DFT results

single Ru adatom on the Cu(100) surface alloy with 25 at.% Co in the outermost layer | RPBE (remark: not checked against measurements; the added element's arrangement is assumed) | E_a for exchange with a surface atom 0.562 eV
As on Ga's site with added H near the interface of Al2O3 on cation-terminated In0.5Ga0.5As(001), in In0.5Ga0.5As, 9.3 Å from the lower cation-terminated In0.5Ga0.5As(001)/Al2O3 interface (no. 2) | HISS (remark: one site in one model; shallow levels aren't counted; the passivant doesn't stay bonded at the defect) | charge state stable throughout the band gap of In0.5Ga0.5As 1 e
alpha-Al2O3 (R-3c), C substitutional on Al, total magnetic moment 1 μB for q = +2 and 0 μB for q = +1 | DD-r2SCAN | (2+/+) thermodynamic transition level above the valence band edge 1.69 eV | (2+/+) thermodynamic transition level below the conduction band edge 8.46 eV
amorphous In2O3, In atom (bonded to 5 O; 2.60 Å from the defect) at an O vacancy holding two H (charge +2; as one H on metal and a hydroxyl; the missing O was bonded to 4 In; nearest metals In at 2.0 Å, In at 2.3 Å, In at 2.4 Å, In at 2.9 Å and In at 4.0 Å) | r2SCAN (remark: such values missed their lab check, which had only other elements; a learned potential made the glass) | ¹¹⁵In nuclear quadrupole coupling constant (C_Q) -158 MHz | quadrupolar asymmetry parameter η_Q 0.54
aqueous-phase reaction in which H2SO5 oxidizes the Ge-H bond of a GeH2(SiH3)-H cluster used to model SiGe, extra explicit H2O: 3, etchant: 1 M and preassociated, oxidation: single-step | r2SCAN-D4/SMD//B3LYP-D4 (remark: this method missed its lab check; B3LYP-D4 and ωB97M-V disagree, so the saddle may be misplaced; ωB97M-V's barriers for Ge and SiGe are far above those from measured etch rates) | Gibbs free energy of activation ΔG‡ at 25 °C for the greatest climb from the reactants or any previously reached minimum 73.7 kJ mol⁻¹ | log10 of the pseudo-first-order Eyring rate constant per bond in s⁻¹ at 25 °C and 1 mol/L preassociated etchant -0.1
amorphous InZnO_x (In/Zn = 1/2), O atom (bonded to 1 In and 3 Zn; 2.92 Å from the defect) at interstitial H (charge -1; as a hydroxyl; nearest metals Zn at 2.2 Å, In at 2.5 Å, Zn at 2.5 Å, Zn at 2.6 Å and Zn at 2.7 Å) | HSE06 on r2SCAN geometries (remark: such values missed their lab check; a learned potential made the glass; it may ionize in a larger cell; metals trap two of the electrons, and in HSE06 such forms are almost never as stable as charge +1; includes a lasting rearrangement of the glass) | oxygen-17 quadrupolar coupling C_Q -1.56 MHz
HfSiO4 (I41/amd), Si on Hf's site next to a vacancy of O, charge +1, spin 1/2, about Cs symmetry, nucleus: O with 1 Si at 1.62 Å and 2 Hf at 2.12 to 2.28 Å, 1.62 Å from the atom with the most spin, mean of 2 alike | HSE06 (remark: this charge is never the stable one) | l = 1 component of the spin population in the atom's PAW sphere 0.043 electrons
bare (10-10)-oriented β-Si3N4 surface, Si atom (bonded to 4 Cl) of intact adsorbed SiCl4, coverage = 0.76/nm2 | r2SCAN ΔSCF on r2SCAN+rVV10 geometries (remark: not checked against measurements; at best metastable, as a reacted form is lower; less sure, as electrons probably drifted into a level that the hole pulls down) | Si 2p3/2 CLS relative to Si coordinated to 4 Cl in an isolated SiCl4 molecule -0.03 eV | screening term in ΔE_B(Si 2p3/2) relative to Si bound to 4 Cl in SiCl4(g) -1.24 eV